Formula	System	Functional	d(H–Ga) to the closest Ga atom [Å]	k_stretch(H–Ga) for the nearest Ga [eV/Å²]	H–Ga distance (2nd to 4th nearest Ga atoms) [Å]	H–Ga stretching force constant for the 2nd to 4th nearest Ga atoms [eV/Å²]	Distance between H and its 3 nearest Sb neighbours [Å]	Stretching force constant between hydrogen and each of its 3 nearest antimony atoms [eV/Å²]
GaSb	Hᵢ defect, charge state -1	DFT-r2SCAN	1.62	8.7	2.70	-0.2	3.06	0.2